First-principles data

- In<sub>2</sub>BNAs<sub>2</sub> (P3m1): DFT (r2SCAN) V/N 19.1 Å3/atom
- Ga<sub>2</sub>AlP<sub>2</sub>As (Imm2): r2SCAN+rVV10 theoretical lowest direct bandgap 2.103 eV
- MoPd<sub>2</sub> (Cmcm): EAM (force field) V/N 15.9 Å3/atom
- Rb<sub>4</sub>H<sub>2</sub>O<sub>2</sub>BrCl (Pm): SevenNet-l3i5 (machine-learned potential) minimum optical phonon frequency ω<sub>min</sub> at the Γ point (imaginary modes negative) 34.42 1/cm